According to transition-state theory on optB88-vdW//r²SCAN+rVV10 (no better than guessing on published processes), the initial uptake of Ge2H6 with no inhibitor on bare Si(100), with buckled dimers (p(2×2)) versus amorphous Si3N4 with 4.3 NH2 and 4.3 NH per nm² (precursor at 10 Pa) (remark: r2SCAN+rVV10 missed its lab check on sticking probabilities; first steps on ideal surfaces, not a film's selectivity; one patch of a glass that a learned potential made; the limits are for a further step that takes 1 s or no time; the slab has a lower form; this approach missed its lab check on selectivity) has a lower limit of log10 of the uptake rate on bare Si over that on Si3N4 (400 °C) of 4.9, a lower limit of log10 of the uptake rate on bare Si over that on Si3N4 (500 °C) of 4.1, a lower limit of log10 of the uptake rate on bare Si over that on Si3N4 (600 °C) of 2.4, a upper limit of log10 of the uptake rate on bare Si over that on Si3N4 (400 °C) of 10.3, a upper limit of log10 of the uptake rate on bare Si over that on Si3N4 (500 °C) of 9.0 and a upper limit of log10 of the uptake rate on bare Si over that on Si3N4 (600 °C) of 8.6.